Calculated properties

| crystal | space group | case | method | ionization energy [eV] |
|---|---|---|---|---|
| Ga3AlAs3Sb | R3m | (11-20) surface, 10.2 Å film | PBEsol+D3(BJ) | 4.8 |
| Li2SrAsH | Cmcm | (100) surface, 8.4 Å film | r²SCAN+SOC | 3.9 |
| WSTe | - | neutral Te-on-W antisite (12-fold site) in a sheet, 36-atom cell | HISS+SOC | 5.0 |
| trirutile Li$_2$GeF$_6$(101) | - | slab thickness = 8.1 Å | HISS | 11.6 |
| MnCa$_2$O$_4$ | - | (010)-oriented film, film thickness ~14 Å, plane indexed on the ordered lattice | PBEsol | 4.0 |
| Bi$_3$LiO$_4$At$_2$(110) | Amm2 | slab thickness = 5.9 Å | r²SCAN | 4.8 |
| VAgBaTe$_3$(010) | P2$_1$/m | slab thickness = 8.5 Å | HISS | 5.1 |
| AuCuCs$_2$Cl$_2$Br$_4$(100) | I4/mmm | slab thickness = 14.9 Å | HSEsol | 6.6 |